Computed values

With r2SCAN, we obtain for NiNb₄Se₈ (P6₃/mmc, No. 194) a DOS(EF) of 0.32 per eV per atom.
Calculations on Mn₆NiPdN₂ (P4/mmm, No. 123) with r2SCAN yield a DOS(EF) of 0.45 per eV per atom.